Calculated properties

We ran GGA-PBEsol on Rh4Zn3Al [Im-3m] and found that its shear elastic modulus is 96 GPa and its Young's modulus E is 249 GPa.
When spinel CuTi2S4 is calculated with r²SCAN, the shear elastic modulus is 41 GPa and the Young's modulus E is 108 GPa.
When Mg2BiN [P63/mmc] is calculated with r²SCAN, the shear elastic modulus is 36 GPa and the Young's modulus E is 93 GPa.
We ran r2SCAN+rVV10 on Mg2AlSbN4 [I-4] and found that its shear elastic modulus is 77 GPa and its Young's modulus E is 197 GPa.
We ran r2SCAN+U+rVV10 on O1-nickel(IV) oxide and found that its shear elastic modulus is 54 GPa and its Young's modulus E is 134 GPa.
When KTlBi2Te4 [R-3m] is calculated with r2SCAN+rVV10, the shear elastic modulus is 19 GPa and the Young's modulus E is 47 GPa.
We ran r2SCAN+U on LiFeTi2O6 [R3] and found that its shear elastic modulus is 84 GPa and its Young's modulus E is 216 GPa.
We ran r2SCAN+rVV10 on YSc4O [Cmcm] and found that its shear elastic modulus is 43 GPa and its Young's modulus E is 108 GPa.